Computed values

## orthorhombic tin tungstate, Pd_i defect
the study of a defect (r2SCAN, against HSE06's band edges) results
defect's formation energy in mid-gap, under the growth that favours it: 2.81 eV
interstitial's formation energy in mid-gap, from its element: 1.80 eV

## Sr2FeMoO6 (SFMO) (I4/m)
r2SCAN+U results
density: 5.71 g/cm³
energy above competing phases: 6 meV/atom
states at Fermi level: 0.10 per eV per atom
observed: density = 5714 kg/m³, or 5.714 g/cm³ (tetragonal double perovskite)

## DyNi47Cu16 (I4/mmm)
r2SCAN meta-GGA results
volume: 11 Å³/atom

## Mg3ZnS4 (Pmn2_1)
r2SCAN meta-GGA results
volume: 22 Å³/atom

## AuBe5-type ZrNi5 (211) surface
r2SCAN meta-GGA results
surface energy: 2.4 J/m2

## Y8Si11 (10-10) surface (P-6m2)
r2SCAN meta-GGA results
surface energy: 0.6 J/m2

## NaLaTe2 (R-3m)
r2SCAN meta-GGA results
net magnetic moment: 0.0 μB/atom

## AgMg2AlSe4 (I-42m)
HSE06 hybrid DFT results
net magnetic moment: 0.0 μB/atom